| crystal | symmetry | method | remark | S-wave velocity of the polycrystalline material [km/s] | elastic-constant Debye temperature TD [K] |
|---|---|---|---|---|---|
| Mn3Fe2Pt | P3m1 | DFT (PBEsol) | not the ground state; doubtful | 3.485 | 512.3 |